Hf$_{2}$Ni$_{2}$GaBi (#122) / HSE06+SOC / σ$_{a}$/τ (undoped, 300 K) 0.00082 ×10¹⁸ per Ω m s / σ$_{a}$/τ (undoped, 600 K) 0.15 ×10¹⁸ per Ω m s / σ$_{a}$/τ (undoped, 900 K) 1.1 ×10¹⁸ per Ω m s / undoped conductivity σ along lattice vector c divided by scattering time τ at 300 K 0.00037 ×10¹⁸ per Ω m s / undoped conductivity σ along lattice vector c divided by scattering time τ at 600 K 0.099 ×10¹⁸ per Ω m s / undoped conductivity σ along lattice vector c divided by scattering time τ at 900 K 0.86 ×10¹⁸ per Ω m s
W$_{2}$Ga$_{5}$ (#127) / r2SCAN meta-GGA / dω/dP of the highest-frequency phonon 2.9 cm-1/GPa / −d ln ω$_{max}$/d ln V 1.70 / lowest mode Grüneisen parameter γ$_{i}$, excluding modes below 50 cm-1 0.4 / bulk modulus of elasticity 156 GPa